At the PBEsol level, NbSnO₄ in P2/c shows a volume of 12.3 Å³/atom.